Compound, Space group, System, Method, Remark, Result
tungsten hemicarbide (W2C), "P-31m, no. 162", Rh interstitial (Rh_i), PBEsol on r2SCAN geometries, not checked against measurements, "dissolution energy of Rh, referenced to bulk Rh 4.02 eV"
gaseous CHI, -, name: iodomethylene, binary-encounter-Bethe (BEB) theory on Hartree-Fock orbitals with an ωB97M-V threshold, this method missed its lab check; a ground state's spin is unsure, σ_max (total electron-impact ionization) 7.56 Å²
"amorphous Si2N2O with surface concentrations [NH2] = 1.7 nm⁻², [OH] = 3.4 nm⁻² and [NH] = 3.4 nm⁻²", -, "etch step (*N)(*O)2Si(NH2) + HF(g) + HF(g) → (*O)2SiF(NH2) + *NH + HF(g) (HF breaking the Si-N back bond, with a second HF as the proton's relay), at the Si atom initially bonded to two O (1.63, 1.64 Å) and two N (1.71, 1.72 Å), 1.72 Å bond cleaved, 1.18 nm² surface cell", r2SCAN+rVV10, "one patch of a glass that a learned potential made; one site of one small amorphous model; the saddle covers only part of the step; the surface is metastable, as it has a lower form", ZPE correction to E_a (adsorbed state → TS) -0.04 eV; change in zero-point energy from the separated reactants to the transition state 0.12 eV
TiRu, "Pm-3m, no. 221", "vacancy-mediated migration of Cr, on the Ti sublattice, in a pair with one Ti vacancy", RPBE on r2SCAN geometries, not checked against measurements; an upper bound; activation energies built on it missed their lab check, "migration energy for three-dimensional diffusion 2.48 eV; maximum saddle-point energy of the dopant-moving jumps, with the lowest dopant–vacancy pair as zero 2.43 eV"
interstitial K in amorphous Ga2O3, -, "charge q = +1, average of all cells", DD-PBE0 on r2SCAN geometries, not checked against measurements; a learned potential made the glass; a lower path may be missing, "migration energy barrier to a distance of 10 Å, referenced to the lowest site 3.25 eV"
isolated slab with 6 metal-atom layers built from bulk P42/nmc ZrO2 in the (101) orientation, -, "indices on the 3.6×3.6×5.2 Å cell, (1×2) cell, no passivation, 1 substitutional Si on Zr per 91 Å² supercell, dopants at mid-slab", LDA on r2SCAN+rVV10 geometries, not checked against measurements, "Si solution energy E_sol (α-cristobalite as source, monoclinic ZrO2 as by-product) 0.734 eV per Si; absolute change in vacuum-level offset upon doping 0.01 eV"
TaAs, I41md, "free-standing 1.17 nm thick (001) film, 8 atomic layers, unlike faces with the top one Ta-terminated, with 8.4 F atoms/nm² adsorbed in an ordered layer on the top face", PBEsol on rescaled r2SCAN geometries, this method missed its lab check on elements' work functions, average work function of the top and bottom surfaces 5.58 eV
gaseous Hf(MeCp)2(OMe), -, name: methoxobis(methylcyclopentadienyl)hafnium, binary-encounter-Bethe (BEB) theory on G0W0 levels//ωB97X-D3(BJ), not checked against measurements, total electron impact ionisation cross-section at 50 eV 39.8 Å²; total electron impact ionisation cross-section at 70 eV 41.4 Å²; total electron impact ionisation cross-section at 100 eV 39.9 Å²; total electron impact ionisation cross-section at 200 eV 31.3 Å²; total electron impact ionisation cross-section at 500 eV 18.2 Å²; total electron impact ionisation cross-section at 1000 eV 11.0 Å²
La at the Cu Σ3 (111)[1-10] symmetric tilt GB (fcc), -, area per solute atom of 0.66 nm², RPBE, the same calculation in r2SCAN missed its lab check, solute segregation energy to the lowest-energy site from a substitutional site in bulk Cu (negative if bound) 0.13 eV
monocation [Mn(C2H8N2)(OH)(H2O)2]⁺ in water solution, -, "distorted trigonal bipyramidal, sextet, ligand bound by 2 amine N; ligand, in any protonation state: ethylenediamine", B3LYP-D4/C-PCM with no outer waters, -, bond length r(O-H) at the H bearing the most positive charge 0.971 angstrom; ZPE 454.4 kJ mol⁻¹; ligancy of Mn 5
anatase TiO2, I41/amd, "Zn on Ti's site, net spin 1 μB at charge +1 and 0 μB at charge 0", r2SCAN + one-dimensional multiphonon theory with HSE06 coupling, "the same atoms are lower as another defect; other routes probably dominate; such values missed their lab check badly, and real capture can be far faster", "direct nonradiative multiphonon electron capture cross section at room temperature, initial charge state +1 3.5e-22 cm²"
the intermediate in the aqueous cleavage of the In-P bond of In(OH)2(H2O)-PH2 (a cluster model of InP) by acid hydrolysis with H3O⁺, -, "2 further explicit waters, etchant at 1 mol/L, hydrolysis; at this point: with the bond whole and no new group other than water on the metal", B3LYP-D4/C-PCM, -, d(In–P) for the bond to the leaving group 2.704 angstrom